## WMoSe₄ (Pmmn, no. 59), +1% biaxial strain in the (010) plane
PET-OMat-S+D3(BJ) (machine-learned potential) results
E(ε) − E(0): 2.618 meV per atom
avg. in-plane stress (+ = tension): 2.046 GPa

## CaNiSi₂O₆ (C2/c, no. 15), -1% uniaxial strain along [001]
MACE-MPA-0 (machine-learned potential) results
E(ε) − E(0): 0.581 meV per atom
axial stress under uniaxial loading (tensile positive): -1.637 GPa

## LaScSi₂O₇ (C2, no. 5), +1.6% biaxial strain in the (010) plane
PET-MAD-S 1.6+D3(BJ) (machine-learned potential) results
E(ε) − E(0): 4.782 meV per atom
avg. in-plane stress (+ = tension): 3.813 GPa

## ScPb₂TaO₆ (Pmm2, no. 25), -1% uniaxial strain along [100]
r2SCAN results
E(ε) − E(0): 0.998 meV per atom
axial stress under uniaxial loading (tensile positive): -2.239 GPa

## SnSi₄C₅ (P3m1, no. 156), +0.75% biaxial strain in the (0001) plane
MACE-MPA-0 (machine-learned potential) results
E(ε) − E(0): 1.804 meV per atom
avg. in-plane stress (+ = tension): 3.256 GPa

## AgAlO₂ (P6₃/mmc, no. 194), +4.5% biaxial strain in the (0001) plane, other dimensions held
SevenNet-l3i5+D3(BJ) (machine-learned potential) results
E(ε) − E(0): 47.97 meV per atom
avg. in-plane stress (+ = tension): 13.81 GPa

## CrPt2CoO4 (P-1), +1.6% biaxial strain in the (010) plane
PBEsol results
remark: doubtful
E(ε) − E(0): 7.050 meV per atom

## C, sheet, -1% uniaxial strain in its plane, at right angles to a shortest lattice vector
GFN1-xTB (tight binding) results
E(ε) − E(0): 2.863 meV per atom
uniaxial stress as force per unit width (positive for tension): -3.522 N/m

## Cd4Hg4S7Se (Pm), +0.5% biaxial strain in the (001) plane
RPBE results
E(ε) − E(0): 0.320 meV per atom
avg. in-plane stress (+ = tension): 0.369 GPa

## ZrSnS4 (P3m1), +1.5% shear strain between [1-100] and [0001]
PBE+D3(BJ) results
E(ε) − E(0): 0.139 meV per atom
shear stress: 0.138 GPa

## MgZnO2 (P3m1), +1% biaxial strain in the (0001) plane
CHGNet 0.3.0 (machine-learned potential) results
E(ε) − E(0): 1.160 meV per atom
avg. in-plane stress (+ = tension): 1.427 GPa

## Sn₂GeSe₆, freestanding sheet, +6% biaxial strain in its plane
PET-OMat-S (machine-learned potential) results
E(ε) − E(0): 61.16 meV per atom
average in-plane stress (tensile positive): 3.389 N/m

## SrPbTi₂O₆ (Fm3̄m, no. 225), -1.5% uniaxial strain along [111]
PBE results
E(ε) − E(0): 2.413 meV per atom
axial stress under uniaxial loading (tensile positive): -3.957 GPa

## YInGa₂Al₂P₆ (Cm, no. 8), -0.8% biaxial strain in the (010) plane
PBEsol results
E(ε) − E(0): 1.307 meV per atom
avg. in-plane stress (+ = tension): -1.103 GPa

## Bi5SbSe6 (P3m1), +2.25% shear strain between [1-100] and [0001]
GFN1-xTB (tight binding) results
E(ε) − E(0): 0.742 meV per atom
shear stress: 0.542 GPa

## Ga₃AlN₃P (P3m1, no. 156), -0.75% biaxial strain in the (0001) plane
PET-MAD-S 1.6 (machine-learned potential) results
E(ε) − E(0): 1.282 meV per atom
avg. in-plane stress (+ = tension): -2.110 GPa

## Ag₂CuAl₉ (P4/mmm, no. 123), +2.4% biaxial strain in the (001) plane, other dimensions held
r2SCAN results
remark: doubtful
E(ε) − E(0): 12.56 meV per atom

## rock-salt InN (Fm-3m), -2.25% biaxial strain in the (001) plane, other dimensions held
MACE-MPA-0 (machine-learned potential) results
E(ε) − E(0): 17.93 meV per atom
avg. in-plane stress (+ = tension): -10.71 GPa

## rhombohedral Sb, +2.4% biaxial strain in the (0001) plane, other dimensions held
LDA results
E(ε) − E(0): 13.08 meV per atom
avg. in-plane stress (+ = tension): 2.949 GPa

## AgAuTe (Cmcm, no. 63), -4.5% uniaxial strain along [001], other dimensions held
PBEsol results
E(ε) − E(0): 5.008 meV per atom
axial stress under uniaxial loading (tensile positive): -1.584 GPa

## Mg₃HgO₄ (Cmmm, no. 65), -1.5% biaxial strain in the (100) plane
SCAN results
E(ε) − E(0): 4.631 meV per atom
avg. in-plane stress (+ = tension): -4.329 GPa

## GaAl (R3̄m, no. 166), +3% biaxial strain in the (10-10) plane, other dimensions held
PBEsol results
remark: doubtful
E(ε) − E(0): 12.23 meV per atom

## HfSe2, sheet, -1% biaxial strain in its plane
BLYP results
E(ε) − E(0): 2.748 meV per atom
average in-plane stress (tensile positive): -1.046 N/m

## GaB₃N₂P₂ (Imm2, no. 44), +0.8% biaxial strain in the (010) plane
GFN1-xTB (tight binding) results
E(ε) − E(0): 1.614 meV per atom
avg. in-plane stress (+ = tension): 2.285 GPa